Computed values

PBE+D3(BJ) run on ZrPtS₄ (zirconium platinum sulfide) in #10, -1.5% axial strain in the [010] direction finished: distance from platinum to the furthest atom in its first coordination sphere = 2.445 Å, strain averaged over the two transverse directions = 0.461 %
r2SCAN run on ordered PtSi₀.₂₅Ge₀.₇₅ in #6, +1% isotropic strain within the (100) plane finished: distance from platinum to the furthest atom in its first coordination sphere = 3.103 Å, out-of-plane strain ε⊥ for the (100) orientation = -1.038 %
PBEsol run on Li₂Pt₅Zn₅ intermetallic in #35, -0.5% isotropic strain within the (001) plane finished: distance from platinum to the furthest atom in its first coordination sphere = 3.168 Å, out-of-plane strain ε⊥ for the (001) orientation = 0.382 %
LDA run on IrPtCu9Al in Imm2, -1.5% biaxial strain in the (001) plane finished: distance from platinum to the furthest atom in its first coordination sphere = 2.599 Å, out-of-plane strain ε⊥ for the (001) orientation = 2.335 %
LDA run on FePtNi₂ intermetallic in #47, -1.2% isotropic strain within the (001) plane finished: distance from platinum to the furthest atom in its first coordination sphere = 2.619 Å, out-of-plane strain ε⊥ for the (001) orientation = 1.235 %
PBE run on Pt₃IrSi₄ (platinum iridium silicide) in #6, -1.5% isotropic strain within the (001) plane finished: distance from platinum to the furthest atom in its first coordination sphere = 2.971 Å, out-of-plane strain ε⊥ for the (001) orientation = 1.386 %
r2SCAN run on Zr2TiPtSi4 in Pm, -1% biaxial strain in the (001) plane finished: distance from platinum to the furthest atom in its first coordination sphere = 2.599 Å, out-of-plane strain ε⊥ for the (001) orientation = 1.260 %
PBE run on LuZrPtAu₃ intermetallic in #8, P = 4 GPa finished: distance from platinum to the furthest atom in its first coordination sphere = 3.031 Å, volume change = -2.795 %
r2SCAN run on orthorhombic platinum silicide in #62, -1.2% isotropic strain within the (001) plane finished: distance from platinum to the furthest atom in its first coordination sphere = 2.931 Å, out-of-plane strain ε⊥ for the (001) orientation = 1.127 %
PBEsol run on Pt2GeSi in Pmc21 finished: distance from platinum to the furthest atom in its first coordination sphere = 2.944 Å
PBEsol run on FeCoPt in Imm2, +2% uniaxial strain along [010] finished: distance from platinum to the furthest atom in its first coordination sphere = 2.618 Å, strain averaged over the two transverse directions = -0.776 %
PBEsol run on IrPtGeSi in #11, -3% axial strain in the [010] direction finished: distance from platinum to the furthest atom in its first coordination sphere = 2.814 Å, strain averaged over the two transverse directions = 0.975 %
LDA run on Pt₃PdGeSi₃ in #6, -2% axial strain in the [100] direction finished: distance from platinum to the furthest atom in its first coordination sphere = 2.957 Å, strain averaged over the two transverse directions = 0.712 %
PBE+D3(BJ) run on HfPtS₄ (hafnium platinum sulfide) in #10, +0.8% isotropic strain within the (100) plane finished: distance from platinum to the furthest atom in its first coordination sphere = 2.440 Å, out-of-plane strain ε⊥ for the (100) orientation = -0.689 %
PBE run on Fe₃Co₂Pt intermetallic in #10, +0.75% isotropic strain within the (001) plane finished: distance from platinum to the furthest atom in its first coordination sphere = 2.701 Å, out-of-plane strain ε⊥ for the (001) orientation = -0.610 %
r2SCAN run on CaPtGa intermetallic in #62, -1% axial strain in the [100] direction finished: distance from platinum to the furthest atom in its first coordination sphere = 2.628 Å, strain averaged over the two transverse directions = 0.316 %